DFT results

crystal & system & theory & remark & E$_{act}$ [eV] & max(E$_{j}$ − E$_{i}$) over all states i and later states j of the reaction path, including the desorbed state [eV] \\
\hline
otherwise H-terminated Si(110) & reaction SiH3* → SiH* + H2(g) (elimination from an adsorbed fragment; the group's H leaves with one of its own H atoms) at two bonded surface atoms (Si-SiH3 and Si-H), 1.25 nm² supercell & rev-vdW-DF2//r2SCAN+rVV10 & not checked against measurements; the saddle covers only part of the step & 1.97 & 1.97 \\